{"formula": "a-Nb0.8Y0.2O2.3 in contact with GaN", "xc": "dielectric-dependent PBE0", "remark": "a learned potential made the glass", "calculated dielectric film band gap (Eg) [eV]": 5.303}
{"formula": "a-Ba0.7Zr0.3O1.3 in contact with GaN", "xc": "dielectric-dependent PBE0", "remark": "a learned potential made the glass", "calculated dielectric film band gap (Eg) [eV]": 4.883}
{"formula": "a-P2Zn2O7 in contact with 4H-SiC", "xc": "dielectric-dependent PBE0", "remark": "a learned potential made the glass", "calculated dielectric film band gap (Eg) [eV]": 7.562}
{"formula": "a-TaO1.82N0.45 in contact with 4H-SiC", "xc": "dielectric-dependent PBE0", "remark": "a learned potential made the glass", "calculated dielectric film band gap (Eg) [eV]": 4.175}
{"formula": "amorphous Sc2O3 on monolayer WS2", "xc": "dielectric-dependent PBE0", "remark": "a learned potential made the glass; this method failed its lab check", "calculated dielectric film band gap (Eg) [eV]": 5.777}
{"formula": "a-Si0.9Ti0.1O1.22N0.52 in contact with 4H-SiC", "xc": "dielectric-dependent PBE0", "remark": "a learned potential made the glass", "calculated dielectric film band gap (Eg) [eV]": 6.336}
{"formula": "a-SiO1.71N0.19 in contact with In2AsP", "xc": "dielectric-dependent PBE0", "remark": "a learned potential made the glass; this method failed its lab check", "calculated dielectric film band gap (Eg) [eV]": 8.546}
{"formula": "a-Al0.8Sn0.2O1.37N0.15 in contact with GaN", "xc": "dielectric-dependent PBE0", "remark": "a learned potential made the glass", "calculated dielectric film band gap (Eg) [eV]": 4.854}
{"formula": "a-BaO in contact with InP", "xc": "dielectric-dependent PBE0", "remark": "a learned potential made the glass; this method failed its lab check", "calculated dielectric film band gap (Eg) [eV]": 3.696}
{"formula": "amorphous Al0.8Hf0.2O1.6 on Si", "xc": "dielectric-dependent PBE0", "remark": "a learned potential made the glass; this method failed its lab check", "calculated dielectric film band gap (Eg) [eV]": 7.077}